Computed values

1. Li₄PoTe in P4/mmm: r2SCAN+rVV10 energy of mixing from Li2Po and Li2Te in the Fm-3m structure 1.694 meV/atom